DFT results

hexagonal ZrB2 (zirconium boride) (space group P6/mmm, hexagonal), Fe(i) diffusion by optB86b-vdW on r2SCAN geometries => magnetic moment of Fe (in the lowest state) 0.18 μB
Pt (space group Fm-3m), solute Fe on the (111) surface, unreconstructed, with the B step (close-packed, with a triangular microfacet), on the vicinal (332) surface with terraces 12.8 Å wide, one Fe per 8.3 Å of step, with Fe in place of a top-layer Pt atom in the terrace's middle by LDA on rescaled PBEsol geometries => magnetic moment of Fe 3.1 μB